Computed values

Q: What does LAK give for NiTaP2 (Pnma, orthorhombic) (structure optimized with r2SCAN, axes chosen so that c > a > b)?
A: The mean Fermi velocity is 4.39 ×10⁵ m/s.